rhombohedral ordered Ga1.5Al0.5O3 [R-3] / Boltzmann equation in r2SCAN / r2SCAN coherence fraction κ_C/(κ_P + κ_C) at room temperature 5.56 % / lattice thermal conductivity anisotropy ratio κ_max/κ_min at room temperature (BTE, r2SCAN) 1.25 / lowest directional κ_L at room temperature (r2SCAN, phonon BTE) 11.49 W/(m K) / average frequency-normalised phonon broadening at room temperature at the r2SCAN level 1.6 % / directionally averaged lattice thermal conductivity κ_L at room temperature from the r2SCAN phonon BTE 12.43 W/(m K)